First-principles data

Crystal	Symmetry	Case	Theory	Remark	Result	observed
AuPt3Ce4	No. 25	-	GGA-PBEsol	-	V/N 23 Å³/atom	-
In2Ti6N	No. 164	-	GGA-PBEsol	-	calculated band gap 0.0 eV	-
CdCo3Ca2	No. 166	120° spin structure	HISS	-	DOS within ~0.2 eV of EF 0.352 states/eV per atom; largest atomic spin magnetic moment 1.911 μB	-
NiAu5Sb	No. 123	-	PET-OMat-S (machine-learned potential)	without LO-TO splitting	highest phonon wavenumber at q = 0 (without LO–TO splitting) 144 1/cm	-
Sn3GeO8	No. 47	+0.5% biaxial strain parallel to (010)	r²SCAN	-	me* 0.21 mₑ	-
HfV2N2	Immm	-	r²SCAN	-	bulk modulus B0 241 GPa	-
XeF2	I4/mmm	-	r2SCAN+D4	-	formation energy from the elements -0.6 eV/atom	formation enthalpy -162.8 kJ/mol (solid, 298.15 K)
RuIrMnTi	No. 129	-	GGA-PBEsol	-	DOS within ~0.4 eV of EF 0.687 states/eV per atom; electron spin polarization in an energy window around EF 67.91 %; largest atomic spin magnetic moment 3.392 μB; configurational energy (F-43m ordering taken as zero) 12.75 meV/atom	-
IrLa4O7	No. 12	uniaxial strain ε = -4.5% along [010]	r²SCAN	-	lattice parameter a 13.82 Å; b lattice parameter 3.770 Å; c lattice constant 9.670 Å; density 7.785 g/cm3; mean NN distance 2.203 Å; minimum first-shell distance around O 1.885 Å	-
Mg4Sb2S	No. 139	-	r2SCAN+SOC	-	V/N 24 Å³/atom	-
AlGa5B2N8	No. 156	at 6 gigapascals	HSE	-	me* 0.35 mₑ	-
InSc2YAs	No. 123	-	r²SCAN	-	DOS within ~0.2 eV of EF 0.496 states/eV per atom	-
MnNiSi	P63/mmc	-	DFT-LDA	-	DOS within ~0.2 eV of EF 0.818 states/eV per atom; electron spin polarization in an energy window around EF -27.00 %; largest atomic spin magnetic moment 1.808 μB; MAE per atom (> 0 for easy axis) 0.026 meV/atom; MAE density (easy axis if positive) 0.398 MJ/m³; orbital moment of the most magnetic element 0.023 μB	-
HfZrSn2S4Se4	C2/m	-	r2SCAN+rVV10	-	calculated Eg (direct) 0.392 eV	-
In2AlN3	No. 36	-	HSEsol	-	calculated band gap 2.0 eV	-
vanadium tetraphosphide (VP4)	No. 15	-	HSE	-	calculated band gap 0.0 eV	-